Computed values

Task: estimate the rMS-RPBEl result for SrLiP in P-6m2.
Answer: formation enthalpy -0.92 eV per atom

Q: What does DFT (PBEsol) give for dinickel boride in I4/mcm?
A: The calculated electronic band gap is 0.00 eV.
In experiments on it, the band gap is 0 eV (metallic, no gap).

Q: What does r2SCAN meta-GGA give for tricopper silicide in Pmmn?
A: The mean density of states in a window of roughly ±0.4 eV centred on EF is 0.251 states/eV per atom.

Task: estimate the DFT (PBEsol) result for Ti2WAl2Ga in C2/m.
Answer: isotropic aggregate VS 3.679 km s⁻¹ and Debye characteristic temperature from elastic data 483.5 K

Q: What does LAK give for PdRu in P-6m2 (3 + 3 superlattice)?
A: The mean density of states in a window of roughly ±0.4 eV centred on EF is 1.036 states/eV per atom.

Task: estimate the r2SCAN meta-GGA result for YPtPdIn in P6_3mc.
Answer: mean density of states in a window of roughly ±0.4 eV centred on EF 0.512 states/eV per atom

Task: estimate the AM05 result for ordered Ba0.5Sr0.5O2 in C2/m (1 + 1 superlattice) (remark: doubtful: the cells may differ in a second way, such as a distortion that only some of them made, so their differences needn't come from the stated change).
Answer: calculated electronic band gap 2.42 eV

Q: What does PET-OMat-S (machine-learned potential) give for Ti2TaVN2 in P4mm?
A: The formation enthalpy is -1.15 eV per atom.

Q: What does r2SCAN meta-GGA give for Ca2Ag3Ga in R-3m?
A: The V/N is 21.4 Å³ per atom.

Q: What does r2SCAN meta-GGA give for PdAuSn8 in C222 (1 + 1 superlattice)?
A: The mean density of states in a window of roughly ±0.4 eV centred on EF is 0.380 states/eV per atom.

Task: estimate the r2SCAN meta-GGA result for GdLuO3 in P3m1 (1 + 1 superlattice).
Answer: formation enthalpy -3.77 eV per atom

Q: What does DFT (PBEsol) give for MnFe3PdNi in Pm (remark: doubtful)?
A: The net spin moment is 0.90 μB/atom.

Task: estimate the PET-OMat-S (machine-learned potential) result for FeNiGe2 in P6/mmm (2 + 2 superlattice).
Answer: V/N 14.3 Å³ per atom

Task: estimate the DFT (PBEsol) result for NbCrB3 in Amm2 (1 + 1 superlattice).
Answer: average bond length from Nb to its 7 closest atoms 2.342 Å

Q: What does MACE-MPA-0 (machine-learned potential) give for W2Pt2AlCu in P2_1/m (2 + 2 superlattice)?
A: The formation enthalpy is -0.31 eV per atom.

Task: estimate the DFT-LDA result for a sheet of SiS2.
Answer: CBM depth below vacuum 5.28 eV